DFT results

At the DFT-r2SCAN level, fcc Rh Σ5 (210)[001] symmetric tilt grain boundary with Ni segregant (substitutional solute on the Rh site, 3.1 atoms nm⁻²) (remark: the functionals differ on the solute's moment) shows a μ(Ni solute) of 0.70 Bohr magnetons.